Task: estimate the optB88-vdW//rev-vdW-DF2 result for NHNH adsorbed on Ru(10-15) (remark: the same calculation in rev-vdW-DF2 missed its lab check on binding energies).
Answer: harmonic free energy of adsorption at 10 Pa (200 °C) -1.71 eV, harmonic free energy of adsorption at 10 Pa (300 °C) -1.44 eV and harmonic free energy of adsorption at 10 Pa (400 °C) -1.17 eV

Task: estimate the rev-vdW-DF2 result for AlCl3 adsorbed on Mo(110) (remark: this method missed its lab check on binding energies; some starts fell apart, so it may be short-lived).
Answer: harmonic free energy of adsorption at 10 Pa (200 °C) -1.22 eV, harmonic free energy of adsorption at 10 Pa (300 °C) -0.97 eV and harmonic free energy of adsorption at 10 Pa (400 °C) -0.73 eV

Q: What does r²SCAN+rVV10//rev-vdW-DF2 give for MoOI adsorbed on the (110) facet of tetragonal-phase MoSi2 terminated by molybdenum and silicon (remark: the same calculation in rev-vdW-DF2 missed its lab check on binding energies)?
A: The harmonic free energy of adsorption at 10 Pa (200 °C) is -4.04 eV, the harmonic free energy of adsorption at 10 Pa (300 °C) is -3.73 eV and the harmonic free energy of adsorption at 10 Pa (400 °C) is -3.43 eV.